Calculated properties

When Ca3In (No. 221) is calculated with DFT (r2SCAN), the hyperbolic bandwidth is 0.00 eV and the smallest eigenvalue of the plasma frequency tensor is 2.70 eV.